With transition-state theory on rev-vdW-DF2//r²SCAN+rVV10, we obtain for the reaction O-H* + O-Ti(OMe)3* → (O)2Ti(OMe)2* + MeOH (later ligand exchange; following O-H* + Ti(OMe)4 → O-Ti(OMe)3* + MeOH; the grafted Ti is bonded to one O and one OH of the surface) on hydroxylated anatase TiO2(001), with 4.7 terminal OH per nm² (1.28 nm² cell) (remark: r2SCAN+rVV10 missed its lab check on barriers; may be largely strain; the products lie above the transition state) a decadic logarithm of the kinetic constant for passing over the barrier, k in s⁻¹, at 100 °C of 3.2, a decadic logarithm of the kinetic constant for passing over the barrier, k in s⁻¹, at 200 °C of 5.0, a decadic logarithm of the kinetic constant for passing over the barrier, k in s⁻¹, at 300 °C of 6.2 and a decadic logarithm of the kinetic constant for passing over the barrier, k in s⁻¹, at 400 °C of 7.0.

With transition-state theory on rev-vdW-DF2//r²SCAN+rVV10, we obtain for the reaction O-SnCl3* + H2O → O-SnCl2(OH)* + HCl (co-reactant's ligand exchange; following O-H* + SnCl4 → O-SnCl3* + HCl; the grafted Sn is bonded to one O of the surface) on α-cristobalite SiO2(101) with a single-silanol density of 4.9 nm⁻² (simulation cell of area 1.63 nm²) (remark: r2SCAN+rVV10 missed its lab check on barriers; the products lie above the transition state) a log10(r/s⁻¹) per free site from the gas at 1 Torr and 200 °C of 2.6, a log10(r/s⁻¹) per free site from the gas at 1 Torr and 300 °C of 2.4, a log10(r/s⁻¹) per free site from the gas at 1 Torr and 400 °C of 2.3, a log10 surface reaction rate constant (s⁻¹, from the adsorbed state, 100 °C) of 1.8, a log10 surface reaction rate constant (s⁻¹, from the adsorbed state, 200 °C) of 4.0 and a log10 surface reaction rate constant (s⁻¹, from the adsorbed state, 300 °C) of 5.4.

Calculations on Co_4 on hydroxylated m-HfO2(-111) (2.3 terminal and 2.3 bridging OH groups per nm²) (unreacted on the surface) with HSE06+D3(BJ)//r²SCAN+rVV10 (remark: the same calculation in r2SCAN+rVV10 missed its lab check; the program warned about an electronic state) yield an energy difference between heaped or upright and flat-lying structures (former minus latter) of 0.75 eV.

Calculations on a defect pair of gallium on a lattice site and nickel in an interstitial position in diamond cubic silicon (charge 0, spin 1/2, about Cs symmetry, nucleus: Si with 4 Si at 2.34 to 2.36 Å, 4.51 Å from the atom with the most spin, mean of 2 alike) with r²SCAN on HSE06 geometries yield a net spin within the atom's Voronoi cell of 0.022 electrons.

With HSE, we obtain for C on Al's site in wurtzite AlN [P63mc] (net spin 0 μB at charge -1 and 1 μB at charge -2, in a metastable form at charge -1) (remark: it has rearranged away from the named sites; one charge is never the lowest (negative U)) an ε(2−/−) − E_v of 5.12 eV and an E_c − ε(2−/−) of 0.47 eV.

With ωB97X-D3(BJ), we obtain for gaseous LaH(OiPr)2⁺ (doublet, rearranged, cation of: hydridodiisopropoxolanthanum) a q_Hirshfeld(La) of 0.85 e and a La Hirshfeld spin population of 0.96.

With r²SCAN on r²SCAN+rVV10 geometries, we obtain for a C atom (bonded to H and 2 C, and to 3 Co of the surface; one of 2 alike) of intact adsorbed Mo(C6H6)2 on bare Co(0001) (coverage 1.19 per nm²) (remark: partly dissociated, with a bond stretched by over 18%) a Q_Bader of C (ground state) of -0.28 e, a q_Bader(C) with the core hole (hole charge included) of -1.23 e and an adsorbate's uptake of Bader electrons in response to core ionisation (overstates the charge transfer) of 0.91.

With r²SCAN+rVV10, we obtain for the band of the rock of CH3 bonded to three Ru (2 modes per cell) at the reacting site before the step Me* → CH2* + H* (earlier: Me is adsorbed alone) on bare Ru(0001) surface (simulation cell of 1.0 nm²) (remark: such values missed their lab check in r2SCAN+rVV10) a harmonic vibrational frequency (intensity-weighted average) of 455 cm⁻¹ and a harmonic frequency with H replaced by D of 341 cm⁻¹.

Calculations on the reaction SiHCl3* → SiHCl2* + Cl* on Ni/Si-terminated NiSi(111) precovered with 7.8 Ni per nm² (1.16 nm² cell) with harmonic transition-state theory on rev-vdW-DF2 (remark: this method missed its lab check on clean surfaces' barriers; an adsorbed state may be short-lived; only an estimate, as no saddle converged) yield a log10 of the reverse rate coefficient in s⁻¹ per surface site at 300 °C, for unit coverages of the reacting species of 1.0.

With harmonic transition-state theory on optB88-vdW//rev-vdW-DF2, we obtain for the reaction Ir(hfac)(CO)* → Ir(hfac)* + CO* on Ir(100) (hfac: hexafluoroacetylacetonate) (remark: the same calculation in rev-vdW-DF2 missed its lab check on barriers; a bond is so stretched that an adsorbate may be little more than its pieces; the barrier may be far too high, as the path may not begin at the reactant's lowest pose) a decadic logarithm of the forward rate coefficient in s⁻¹ at 200 °C of 8.6, a decadic logarithm of the forward rate coefficient in s⁻¹ at 300 °C of 9.3 and a decadic logarithm of the forward rate coefficient in s⁻¹ at 400 °C of 9.8.

With r²SCAN molecular dynamics, we obtain for the recoil ejection of Zn(OH2) from the surface of reconstructed amorphous InGaZnO4 with OH, plus 5.2 HF per nm² (Zn(OH2) launched outward along the surface normal with 14.45 eV, all its atoms moving at one velocity, 2 Zn-O and 2 Zn-F surface bonds, Zn 2.09 Å below the highest atom, 1.16 nm² cell at 0 K, single run) (remark: may be off, as the trajectory didn't conserve energy well; a learned potential made the glass) a change in potential energy ΔU at t = 94.3 fs of 8.96 eV, a change in potential energy ΔU at t = 126.86 fs of 10.04 eV, a change in potential energy ΔU at t = 177.81 fs of 9.30 eV and a change in potential energy ΔU at t = 235.62 fs of 10.27 eV.

With ωB97M-V//ωB97X-D3(BJ), we obtain for the gas-phase dissociation InCl2(hmds)⁺ → InCl(hmds)⁺ + Cl (hmds: bis(trimethylsilyl)amido) (remark: not checked against measurements) a reaction energy for dissociation at 0 K of 2.21 eV.

With RPBE//rev-vdW-DF2, we obtain for the reaction Si3H8* + Br* → SiH3SiH2SiH2* + HBr* on Si-terminated tetragonal MoSi2(112) precovered with 6.5 Br per nm² (1.24 nm² cell) (remark: the surface itself rearranges; the layer has a lower arrangement that the search missed; the barrier may be too high, as the path starts above the reactants' lowest state; the layer rearranges into a higher form than its reference, and a lower one may exist) a transition-state energy relative to the separately adsorbed reactants of 3.01 eV.

With GGA-PBEsol, we obtain for random substitution of molybdenum by tin in molybdenum [Im-3m] (c = 3.0/100 per lattice site) a typical d_NN(Sn–Sn) of 5.31 Å, a typical d_NN(Sn→Mo) of 2.77 Å and a typical d_NN(Mo–Mo) of 2.68 Å.

With r²SCAN, we obtain for a defect pair of substitutional carbon on the oxygen site and substitutional silicon on the aluminum site in α-aluminum oxide (charge +1, C1 symmetry, local vibrational mode: the only one, shared by the defect's C and Si) (remark: its lab check passed, but had no case like this) a harm. freq. of 946 cm⁻¹, a harmonic frequency with the defect's ²⁸Si replaced by ³⁰Si of 939 cm⁻¹ and a harmonic vibrational wavenumber after ¹²C → ¹³C isotopic substitution of the defect's C of 921 cm⁻¹.

With DD-PBE0, we obtain for substitutional N on the O site in amorphous In-Ga-O (In:Ga = 1:5) (relative to half a molecule each of N2 and O2, electron chemical potential at the CBM, O site with original nearest neighbours Ga at 1.86, 1.89 Å and In at 2.08 Å) (remark: a learned potential made the glass; not checked against measurements, and a related check on crystals missed; one site in one model) an E_f (q = -1) of 3.08 eV.

Calculations on substitutional sodium on the beryllium site in wurtzite beryllium oxide [P63mc] (under the most favourable growth conditions for the dopant, Δμ_Na = -1.66 eV and Δμ_Be = -4.85 eV relative to the elemental phases) with r²SCAN with HSE06 band edges (remark: not converged with the cell's size; not checked against measurements) yield an E_f(q = -1, E_F = E_VBM) of 5.44 eV and a defect formation energy with E_F halfway between the VBM and CBM of 0.66 eV.

With HSE06 ΔSCF on r²SCAN geometries, we obtain for Cl on O's site next to S on O's site in beta-Ga2O3 [C2/m] (charge +1, on the O site with 3 Ga at 1.84 to 1.94 Å, atom: S with 3 Ga at 2.18 to 2.29 Å and 2 O at 2.81 Å, part of the defect) (remark: such values missed their lab check, which had only other elements) a S 2p core-level shift with respect to S_O in the 0 charge state of 0.38 eV.

Calculations on the etch step (*N)3Si(OH) + H2O(g) + H2O(g) → (*N)2Si(OH)2 + *NH + H2O(g) (H2O breaking the Si-N back bond, with a second H2O as the proton's relay) on Si3N4 (amorphous, surface NH2: 4.3 nm⁻², surface NH: 4.3 nm⁻²) (at the silicon atom that originally has one 1.65 Å Si-O bond and 1.74, 1.75 and 1.77 Å Si-N bonds, losing the 1.75 Å bond, 1.16 nm² per cell) with transition-state theory on rev-vdW-DF2//r²SCAN+rVV10 (remark: r2SCAN+rVV10 missed its lab check on barriers; a lower path may exist; its edge-sharing tetrahedra may be unusually reactive; one patch of a glass that a learned potential made; one site of one small amorphous model; the surface is metastable, as it has a lower form) yield a log10 of the elementary-step rate constant in s⁻¹ from the adsorbed state at T = 25 °C of -33.2, a log10 of the elementary-step rate constant in s⁻¹ from the adsorbed state at T = 250 °C of -14.5 and a log10 of the elementary-step rate constant in s⁻¹ from the adsorbed state at T = 600 °C of -4.6.

With TASK, we obtain for O vacancy with added N near the amorphous Al2O3/amorphous InGaZnO4 interface (in the amorphous InGaZnO4, 6.6 Å away from interface 2) (remark: one site in one model; a metastable level in HSE06; the glass itself may hold the carrier; includes a wider rearrangement of the stack; the same calculation in HSE06 missed its lab check) an ε(0/-1) − E_VBM, a-InGaZnO4 of 0.52 eV.

With PBEsol on r²SCAN geometries, we obtain for chromium diffusing by the vacancy mechanism in rhenium [P63/mmc] (substitutional on the Re site, paired with V_Re) (remark: the same calculation in r2SCAN missed its lab check on differences between solutes) a Q with thermal equilibrium vacancies of 4.92 eV and an extrinsic diffusion activation energy (fixed vacancy concentration) of 1.43 eV.

Calculations on gaseous TiEtCl (name: chloro(ethyl)titanium) with G0W0@ωB97X-D3(BJ)//ωB97X-D3(BJ) (remark: not checked against measurements) yield a negative of the energy of occupied level 1 relative to vacuum, counted from the highest, degenerate levels grouped of 7.2 eV, a negative of the energy of occupied level 2 relative to vacuum, counted from the highest, degenerate levels grouped of 8.0 eV, a negative of the energy of occupied level 3 relative to vacuum, counted from the highest, degenerate levels grouped of 9.0 eV, a negative of the energy of occupied level 4 relative to vacuum, counted from the highest, degenerate levels grouped of 11.1 eV, a negative of the energy of occupied level 5 relative to vacuum, counted from the highest, degenerate levels grouped of 11.8 eV and a negative of the energy of occupied level 6 relative to vacuum, counted from the highest, degenerate levels grouped of 11.8 eV.

With LAK with a full core hole on r²SCAN geometries, we obtain for an O atom (neighbours Zn at 1.98 Å (which has 4 O), In at 2.05 Å (4 O), In at 2.22 Å (6 O); 2.28 Å from the defect) at an O vacancy (charge +2; the missing O was bonded to 3 In and 1 Zn; nearest metals Zn at 2.1 Å, In at 2.2 Å, In at 2.4 Å, In at 2.6 Å and In at 3.5 Å) in amorphous In-Ga-Zn-O (In:Ga:Zn = 2:1:3) (1 eV broadening applied, energy calibrant: measured ZnO peak) (remark: not checked against measurements; a learned potential made the glass; includes a lasting rearrangement of the glass) a cross section at the 1st of 4 maxima in the O K-edge NEXAFS spectrum of 0.83 Mb, an oxygen K-edge photoabsorption cross section at peak 2 of 4 of 1.10 Mb, a maximum cross-section of the 3rd of 4 peaks in the O K-edge absorption spectrum of 0.57 Mb and an oxygen K-edge X-ray absorption cross section at peak 4 of 4 of 0.41 Mb.

Calculations on CHCHCCHCHCHCCO adsorbed on Rh(100) with optB88-vdW//rev-vdW-DF2 (remark: the same calculation in rev-vdW-DF2 missed its lab check) yield a formation energy E_f with respect to gaseous CH4, H2O and H2 of 7.10 eV.

With rev-vdW-DF2, we obtain for Hf(MeCp)2(NH3) adsorbed on Hf/N-terminated HfN(100) (remark: this method missed its lab check; some starts fell apart, so it may be short-lived) a ΔE_form (ref. Hf(s), CH4(g), NH3(g), H2(g)) of 9.99 eV.

Calculations on a free-standing (100) slab of nonpolar orthorhombic (Pbcn) ZrO2 with 6 cation layers (indexed in a 5.0 × 5.6 × 5.2 Å basis, double-sided replacement of oxygen with NH, 1 per side per 29 Å² cell) with HSE06 on r²SCAN+rVV10 geometries (remark: not checked against measurements) yield a polymorph energy of the bulk from which the slab was cut, measured from the monoclinic (P21/c) bulk of 112.1 meV per cation.

Calculations on interstitial O near the interface of amorphous Al2O3 on amorphous In3GaZn2O8 (2.3 Å into the amorphous Al2O3 from interface 1, bonded to 2 O at charge +2, bonded to 1 Al + 1 In + 1 Zn at charge -2) with TASK (remark: one site in one model; a metastable level in HSE06; the glass itself may hold the carrier; its depth differs with its charge; the same calculation in HSE06 missed its lab check) yield an ε(-1/-2) − E_VBM, a-In3GaZn2O8 of 0.82 eV.

Calculations on gaseous SeMe(NHMe) (name: methyl(methylamido)selenium) with G0W0@ωB97X-D3(BJ)//ωB97X-D3(BJ) yield a negative of the energy of occupied level 7 relative to vacuum, counted from the highest, degenerate levels grouped of 14.9 eV, a negative of the energy of occupied level 8 relative to vacuum, counted from the highest, degenerate levels grouped of 15.5 eV, a negative of the energy of occupied level 9 relative to vacuum, counted from the highest, degenerate levels grouped of 16.3 eV and a negative of the energy of occupied level 10 relative to vacuum, counted from the highest, degenerate levels grouped of 19.9 eV.

Calculations on the reaction H2O(g) → O(surface) + H2(g) on Ge(110):H (1 ML H on the top Ge atoms) after adsorption of 17.7 O per nm² (cell area 1.36 nm²) with RPBE//r²SCAN+rVV10 (remark: r2SCAN+rVV10 missed its lab check on metals; a rebuilt layer, which a real surface needn't reach) yield a ΔE_r averaged over coverage from 0 to this value of 0.15 eV.

With r²SCAN+rVV10, we obtain for antipolar orthorhombic (Pbca) HfO2 with Ca on 3.12% of the cation sites and W on 3.12% of the cation sites (stress-free, one quasi-random Hf30CaWO64 cell) an O effective coordination number of 3.4 and a mean bond length at O sites of 2.124 Å.

Calculations on a Zn atom (bonded to 4 O; 3.92 Å from the defect) at an O vacancy (charge 0; the missing O was bonded to 2 Ga and 1 Zn; nearest metals Zn at 1.5 Å, Ga at 1.6 Å, Ga at 1.8 Å, Ga at 3.1 Å and Ga at 3.3 Å) in amorphous Ga-Zn mixed oxide with a molar Ga-to-Zn ratio of 2:1 with r²SCAN (remark: such values missed their lab check; a learned potential made the glass) yield a C_Q(⁶⁷Zn) of 24.1 MHz and an EFG asymmetry parameter η of 0.39.

Calculations on the short-circuited Pt/o-Hf0.5Zr0.5O2/Pt heterostructure (polar Pca2_1 phase, all layers (111)-oriented) (6 cation planes thick, ordered alloy, fcc Pt strained to fit the film, abrupt single-domain model, polarization counted from cubic fluorite, with 1/2 O removed and 1/2 N added for each outermost cation at its top interface, polarized toward the top interface) with PBEsol on r²SCAN+rVV10 geometries (remark: the same calculation in HSE06 missed its lab check; an electrode reconstructed) yield an electron injection barrier at the electrode from which the polarization points away of 2.08 eV, a Schottky barrier for electrons Φ_Bn (P toward the contact) of 1.91 eV, a φ_Bp at the interface where P points from the electrode into the film of 1.95 eV and a p-type SBH (polarization into the interface) of 2.12 eV.